dissociation step *CCO → *CO + *C on the (110) facet of Mo / optB88-vdW//rev-vdW-DF2 (remark: the same calculation in rev-vdW-DF2 missed its lab check) / forward barrier Ea,fwd, referenced to the adsorbed reactant: 0.79 eV